[LDA] h-boron nitride, -0.8% uniaxial strain along [11-20]: lowest zone-centre optic mode frequency (negative when imaginary) = 57.27 1/cm
[PET-OMat-S (machine-learned potential)] Ba2Zr2Pt3O8 [No. 139]: lowest zone-centre optic mode frequency (negative when imaginary) = -295.2 1/cm
[LDA] wurtzite carborundum, +1.5% biaxial strain in the (0001) plane: lowest zone-centre optic mode frequency (negative when imaginary) = 261.6 1/cm
[PET-OMat-S (machine-learned potential)] As2S2Te [No. 109]: lowest zone-centre optic mode frequency (negative when imaginary) = -126.8 1/cm
[PBE] gallium trifluoride (GaF3) [No. 167], on the lattice of AlF3: lowest zone-centre optic mode frequency (negative when imaginary) = 154.4 1/cm, average electronic part of the relative permittivity = 2.350, orientationally averaged refractive index in the long-wavelength limit = 1.533, optical birefringence (extraordinary minus ordinary) = -0.009 [observed: unstrained GaF3 (R-3c): refractive index = 1.438 (at 589 nm)]
[MACE-MPA-0 (machine-learned potential)] TiBiAl2O6 [No. 123]: lowest zone-centre optic mode frequency (negative when imaginary) = -286.9 1/cm
[PET-OMat-S (machine-learned potential)] MgYAuSn [No. 216]: lowest zone-centre optic mode frequency (negative when imaginary) = 59.04 1/cm
[MACE-MPA-0 (machine-learned potential)] NbSiC2 [No. 156]: lowest zone-centre optic mode frequency (negative when imaginary) = 27.02 1/cm